Simulation summary

GGA-PBEsol run on Na2MgSnSe4 (I-4, no. 82) finished: lowest optical phonon at the zone centre (negative if imaginary) = 49.86 cm⁻¹, mean electronic relative permittivity = 5.193, long-wavelength refractive index (mean over directions) = 2.279, birefringence (extraordinary less ordinary index) = 0.005
GGA-PBEsol run on CsRbNaAlH6 (F-43m, no. 216), (001) plane strained biaxially by +1% finished: lowest optical phonon at the zone centre (negative if imaginary) = 82.94 cm⁻¹, mean electronic relative permittivity = 3.696, long-wavelength refractive index (mean over directions) = 1.923, birefringence (extraordinary less ordinary index) = -0.006